We ran r2SCAN+rVV10 on the reaction Si-O + HF → Si-F + H-O of one molecule with one Si-O bond in amorphous Y2Si2O7 (at one 1.67 Å bond picked as typical, with the attacked Si bonded to 4 O, and the leaving O to 2 Si at an angle of 123° to the bond, at the transition state) (remark: a learned potential made the glass; other bonds change too; the highest of 2 saddles; the H passes by way of another atom; a higher saddle may lie on the way) and found that its distance between the attacked Si and the leaving O is 2.23 Å, its Si(attacked)–F(molecule) distance is 1.74 Å, its distance d(F–H) between the molecule's F and the H being transferred is 2.12 Å and its O···H distance (leaving atom to transferred atom) is 0.97 Å.
We ran r2SCAN+rVV10 on the reaction Si-O + HCl → Si-Cl + H-O of one molecule with one Si-O bond in amorphous SiO_x (x = 1.75) in a supercell of composition Si40O70 (at one 1.64 Å bond picked for a low product, with the attacked Si bonded to 3 O and 1 Si, and the leaving O to 2 Si at an angle of 139° to the bond, with the molecule beside it, before it reacts) (remark: the glass is a bond-switching model) and found that its distance between the attacked Si and the leaving O is 1.65 Å, its Si(attacked)–Cl(molecule) distance is 3.16 Å, its distance d(Cl–H) between the molecule's Cl and the H being transferred is 1.28 Å and its O···H distance (leaving atom to transferred atom) is 2.31 Å.
When the reaction Si-O + H2 → Si-H + H-O of one molecule with one Si-O bond in vitreous Zn2SiO4 (typical 1.68 Å Si–O bond, attacked Si bonded to 4 O, leaving O to 1 Si and 3 Zn at angles 87°, 108°, 108° to the bond, in the product) is calculated with r2SCAN+rVV10 (remark: a learned potential made the glass; other bonds change too; reducing the cations instead may be far more favourable), the distance between the attacked Si and the leaving O is 3.12 Å, the Si(attacked)–H(attacking, from the molecule) distance is 1.45 Å, the interatomic distance between the reacting molecule's attacking H and the migrating H is 2.97 Å and the O···H distance (leaving atom to transferred atom) is 0.97 Å.
When the reaction Si-O + CH3OH → Si-OCH3 + H-O of one molecule with one Si-O bond in amorphous SiO2 network averaging 1/6 OH group per Si atom (model stoichiometry Si36O75H6) (product state for one 1.63 Å Si–O bond chosen for a low-energy transition state, attacked Si bonded to 4 O, leaving O bonded to 2 Si with a bond angle of 138°) is calculated with r2SCAN+rVV10 (remark: the glass is a bond-switching model), the distance between the attacked Si and the leaving O is 2.61 Å, the Si(attacked)–O(molecule) distance is 1.64 Å, the distance d(O–H) between the molecule's O and the H being transferred is 1.63 Å and the O···H distance (leaving atom to transferred atom) is 0.99 Å.
When the reaction Si-O + HBr → Si-Br + H-O of one molecule with one Si-O bond in normal-density amorphous SiO2 generated by bond switching (precursor state, intact molecule beside a representative 1.6 Å bond in a 147° Si–O–Si bridge, target Si bound to 4 O, departing O to 2 Si) is calculated with r2SCAN+rVV10 (remark: the glass is a bond-switching model), the distance between the attacked Si and the leaving O is 1.60 Å, the Si(attacked)–Br(molecule) distance is 4.03 Å, the distance d(Br–H) between the molecule's Br and the H being transferred is 1.44 Å and the O···H distance (leaving atom to transferred atom) is 4.18 Å.
We ran r2SCAN+rVV10 on the reaction Si-O + HCl → Si-Cl + H-O of one molecule with one Si-O bond in SiOCN glass (H atomic fraction 11%, model stoichiometry Si40O40N18C10H14) (local environment of one bond selected as typical: 1.62 Å long, 3 O and 1 N on the attacked Si, 2 Si on the outgoing O, whose other bond lies at 120° to it, in the pre-reaction complex) (remark: the glass is a bond-switching model) and found that its distance between the attacked Si and the leaving O is 1.62 Å, its Si(attacked)–Cl(molecule) distance is 4.21 Å, its distance d(Cl–H) between the molecule's Cl and the H being transferred is 1.30 Å and its O···H distance (leaving atom to transferred atom) is 2.92 Å.
We ran r2SCAN+rVV10 on the reaction Si-O + H2S → Si-SH + H-O of one molecule with one Si-O bond in Si32P4O74 model of phosphosilicate glass with one phosphorus atom per eight silicon atoms (molecule alongside, prior to cleavage of one 1.62 Å bond chosen for its low-lying saddle point, between the attacked Si (bonded to 4 O) and the leaving O (bonded to 2 Si, angle at O 132°)) (remark: the glass is a bond-switching model) and found that its distance between the attacked Si and the leaving O is 1.63 Å, its Si(attacked)–S(molecule) distance is 3.85 Å, its distance d(S–H) between the molecule's S and the H being transferred is 1.34 Å and its O···H distance (leaving atom to transferred atom) is 2.34 Å.
When the reaction Si-O + CH3OH → Si-OCH3 + H-O of one molecule with one Si-O bond in low-k organosilicate glass (SiCOH) with a 1:3 CH3:Si ratio (Si30C10O55H30 supercell) (molecule alongside, prior to cleavage of one 1.63 Å bond chosen for its low-lying saddle point, between the attacked Si (bonded to 4 O) and the leaving O (bonded to 2 Si, angle at O 126°)) is calculated with r2SCAN+rVV10 (remark: the glass is a bond-switching model), the distance between the attacked Si and the leaving O is 1.63 Å, the Si(attacked)–O(molecule) distance is 5.62 Å, the distance d(O–H) between the molecule's O and the H being transferred is 0.97 Å and the O···H distance (leaving atom to transferred atom) is 5.92 Å.